Computed values

When the V_Se× defect (site 2 of 2) in trigonal Pt₄SSe₂Te₅ (space group P3m1, no. 156) (supercell size: 36 atoms, reference: pure elements) is calculated with optB88-vdW (remark: doubtful: it includes the strain energy of another functional's geometry), the defect formation energy is 1.83 eV.
When the V_O× defect in tetragonal AlHO₄Sr₃ (space group I4/mcm, no. 140) (supercell size: 36 atoms, reference: pure elements) is calculated with vdW-DF2 (remark: doubtful: it includes the strain energy of another functional's geometry), the defect formation energy is 6.83 eV.